Simulation summary

LuNi3Cu2 in #160, slab: large
functional: r2SCAN
remark: −0.41 eV on another face
r2SCAN adsorption energy of H relative to that of N: 0.22 eV